First-principles data

The silicon–beryllium complex (SiGa–BeGa) in GaN (gallium nitride) (charge 0, Cs symmetry, local vibrational mode: the 3rd highest of 9, mainly a stretch of N-Si) was studied in r2SCAN (remark: may lie within the host's longitudinal optical band), where its squared amplitude of the normalised mass-weighted eigenvector on one N atom at a distance of 1.79 Å from the defect Si equals 0.53, its KE(defect Si)/KE(mode) equals 0.17, its squared amplitude of the normalised mass-weighted eigenvector on one N atom at a distance of 1.76 Å from the defect Si equals 0.03, its squared amplitude of the normalised mass-weighted eigenvector on one N atom at a distance of 1.80 Å from the defect Si equals 0.03 and its squared amplitude of the normalised mass-weighted eigenvector on one N atom at a distance of 1.77 Å from the defect Be equals 0.03. The scandium–magnesium complex (ScSi–MgSi) in 4H-silicon carbide (4H polytype, charge -1, Cs symmetry, local vibrational mode: the 3rd highest of 3, mostly of atoms other than the defect's Mg, in a phonon gap) was studied in r2SCAN (remark: the ground state's spin is unsure), where its kinetic energy fraction of the mode localized on a C neighbor at 2.10 Å from the defect Mg equals 0.53, its fraction of the mode's kinetic energy on a nearby Si atom (larger contribution of 2 such atoms) equals 0.07, its squared amplitude of the normalized mass-weighted eigenvector on a nearby Si atom (smaller value of 2 such atoms) equals 0.07, its kinetic energy fraction of the mode localized on a C neighbor at 2.08 Å from the defect Mg equals 0.04 and its KE(defect Mg)/KE(mode) equals 0.04.